Simulation summary

La6MnSb2 (space group P-62m, no. 189) / r2SCAN+rVV10 / DOS at the Fermi level 0.64 per eV per atom
Ba2CaCuSb2F14 (space group C2/c) / r2SCAN+U / magnetic moment 0.05 Bohr magnetons per atom
TiRhPdIn (space group F-43m, no. 216) / r2SCAN / absorption cross section per unit volume of a small sphere in water from 400 to 700 nm 11 μm²/μm³ / absorption cross section per unit volume of a small sphere in water from 700 to 1350 nm 6.6 μm²/μm³
Hg3PuS2Cl6 (space group C2/m, no. 12) / r2SCAN+rVV10 / formation energy from the elements -1.17 eV atom⁻¹